α-cristobalite GeO2 [P41212], -1.6% biaxial strain in the (001) plane by DFT (PBE) → total energy per atom referenced to zero strain 1.385 meV per atom, average of the two in-plane principal stresses (tension taken as positive) -0.700 GPa
Zn5SSe3Te [Imm2], +1.5% biaxial strain in the (001) plane by PET-OMAD-S (machine-learned potential) → total energy per atom referenced to zero strain 2.323 meV per atom, average of the two in-plane principal stresses (tension taken as positive) 1.082 GPa
Ge3Si3N8 [P-6, no. 174], -1% biaxial strain in the (0001) plane by DFT (PBE) → total energy per atom referenced to zero strain 3.296 meV per atom, average of the two in-plane principal stresses (tension taken as positive) -4.591 GPa
SnSi3CGe3 [Cm, no. 8], +1.5% uniaxial strain along [010] by GFN1-xTB (tight binding) → total energy per atom referenced to zero strain 1.214 meV per atom, σ_uniaxial (tensile > 0) 1.412 GPa
Zr2SnSiO8 [I-4m2, no. 119], -1% biaxial strain in the (001) plane by DFT (PBE) → total energy per atom referenced to zero strain 2.655 meV per atom, average of the two in-plane principal stresses (tension taken as positive) -3.172 GPa
Ge2OF2 [C2/m, no. 12], -1.5% biaxial strain in the (001) plane by rev-vdW-DF2 → total energy per atom referenced to zero strain 1.218 meV per atom, average of the two in-plane principal stresses (tension taken as positive) -0.425 GPa
VCoSi [Pnma], -1% biaxial strain in the (100) plane by CHGNet 0.3.0 (machine-learned potential) → total energy per atom referenced to zero strain 0.533 meV per atom, average of the two in-plane principal stresses (tension taken as positive) -0.824 GPa
MoSSe, two-dimensional structure, +1.2% biaxial strain in its plane by PET-OMAD-S (machine-learned potential) → total energy per atom referenced to zero strain 3.994 meV per atom, average in-plane stress (tensile positive) 1.780 N/m
magnesium palladium oxide Mg2Pd3O8 [P63mc, no. 186], +2.25% shear strain between [1-100] and [0001] by PET-OMAD-S (machine-learned potential) → total energy per atom referenced to zero strain 0.719 meV per atom, shear stress σs 0.939 GPa
PbSi4C5 [R3m], +1% uniaxial strain along [0001], other dimensions held by DFT (PBE) → total energy per atom referenced to zero strain 1.550 meV per atom, σ_uniaxial (tensile > 0) 4.226 GPa
ZrNCl, sheet, +1.2% biaxial strain in its plane by CHGNet 0.3.0 (machine-learned potential) → total energy per atom referenced to zero strain 1.593 meV per atom, average in-plane stress (tensile positive) 0.906 N/m
NbZrSi2O8 [I-4m2, no. 119], +3.6% uniaxial strain along [001] by PET-OMat-S (machine-learned potential) → total energy per atom referenced to zero strain 14.53 meV per atom, σ_uniaxial (tensile > 0) 11.06 GPa
indium sulfide InS [I4/mcm, no. 140], -0.75% uniaxial strain along [001] by SevenNet-0 (machine-learned potential) → total energy per atom referenced to zero strain 0.272 meV per atom, σ_uniaxial (tensile > 0) -0.440 GPa
Mg-Pd-Zn compound Mg4PdZn [C2/m, no. 12], -1% uniaxial strain along [010] by SevenNet-l3i5 (machine-learned potential) (remark: doubtful: it relaxed to a cell whose proportions differ from the given one's by over 8%) → total energy per atom referenced to zero strain 0.130 meV per atom, σ_uniaxial (tensile > 0) -0.233 GPa
Bi2Sb2S3Te3 [Cm, no. 8], +1.5% uniaxial strain along [010], other dimensions held by PET-MAD-S 1.6+D3(BJ) (machine-learned potential) → total energy per atom referenced to zero strain 1.464 meV per atom, σ_uniaxial (tensile > 0) 1.039 GPa
4H-Ge, +1.5% biaxial strain in the (0001) plane by CHGNet 0.3.0 (machine-learned potential) → total energy per atom referenced to zero strain 0.588 meV per atom, average of the two in-plane principal stresses (tension taken as positive) 0.232 GPa